Calculated properties

r2SCAN gives the (001) surface of Sr3Si4P6 (P21/m) (ending in 2 P over Sr) a direction-averaged surface stress (tensile positive) of 1.0 N/m.
r2SCAN predicts that the (101) surface of scheelite-type KTcO4 (I41/a) (ending in K over O) has a K surface-atom displacement along the outward normal, referenced to the slab center of -0.23 Å.
r2SCAN gives the (10-10) facet of Y$_{3}$Rh$_{2}$AgIn$_{3}$ (P-62m, No. 189) (outermost layer a half-occupied layer of YAgIn, subsurface In) a surface energy σ of 1.22 J/m^2.
HSE06 predicts that the (010) facet of C$_{2}$H$_{2}$AgClN$_{2}$S$_{2}$ (P2$_{1}$2$_{1}$2$_{1}$, No. 19) (outermost layer H (out of NH), subsurface Cl, S, AgC, N (out of NH) and C, from the bulk band edges) has an electron affinity (EA) of 2.73 eV.
r²SCAN with HSE06 band edges predicts that a nitrogen-for-oxygen substitution ($\mathrm{N_{O}}$) in yttrium oxyfluoride (P2$_{1}$/c, No. 14) (in the growth that favours it most) has a formation energy with the Fermi level at midgap of 1.47 eV.
HSE06 predicts that Hf vacancy in Y2Hf2O5Se2 (I4/mmm) has a (3-/4-) level relative to the valence band maximum of 0.61 eV and a (3-/4-) level's depth below the conduction band minimum of 2.49 eV.
HSE06 predicts that the (111) facet of phosphorus heptabromide (Pnma, No. 62) (outermost layer Br, subsurface Br and 2 Br, from the bulk band edges) has an electron affinity (EA) of 4.35 eV.
r²SCAN+rVV10 gives the (001) facet of CuGa$_{2}$AsTe$_{2}$ (I-4m2, No. 119) (outermost layer a half-occupied layer of Cu, subsurface Te) a surface energy σ of 0.54 J/m^2.
r²SCAN+rVV10 gives the (010) facet of BaCaSiS$_{4}$ (P2$_{1}$/m, No. 11) (outermost layer a half-occupied layer of S, subsurface BaCaSiS$_{2}$, from the bulk band edges) an IP of 6.26 eV.
r²SCAN with HSE06 band edges gives interstitial H in Sn2O(SO4) (P-421c) (in the growth that favours it most) a ΔE$_{f}$(q = +1) with the Fermi energy at the VBM of -0.57 eV, a ΔE$_{f}$(q = 0) with the Fermi energy at the VBM of 2.64 eV and a ΔE$_{f}$(q = -1) with the Fermi energy at the VBM of 4.79 eV.
r2SCAN gives the (101) surface of LaMgPtGe2 (I-4m2) (ending in Mg over Ge) a work function Φ of 3.54 eV.
PBE0 predicts that the gallium–lanthanum complex ($\mathrm{Ga_{Hf}}$–$\mathrm{La_{Hf}}$) in HZO (Pc, No. 7) (an ordered alloy) (remark: the host may rearrange around Ga_Hf–La_Hf(0)) has a (0/2-) level relative to the valence band maximum of 1.96 eV.